When the recoil ejection of Cu from the surface of clean Cu2O(111) surface (kick along the outward normal to the Cu atom, which has 1 Cu-O bond to the surface and lies 1.23 Å below the highest atom, 1.24 nm² cell at 0 K, one trajectory after a recoil of 4.418 eV) is calculated with r2SCAN molecular dynamics (remark: may be off, as the trajectory didn't conserve energy well), the Cu kinetic energy perpendicular to the surface at 15.23 fs is 4.00 eV, the Cu kinetic energy perpendicular to the surface at 31.24 fs is 3.38 eV, the Cu kinetic energy perpendicular to the surface at 45.57 fs is 2.92 eV, the Cu kinetic energy perpendicular to the surface at 63.57 fs is 2.30 eV, the Cu kinetic energy perpendicular to the surface at 84.57 fs is 1.65 eV and the Cu kinetic energy perpendicular to the surface at 108.57 fs is 1.08 eV.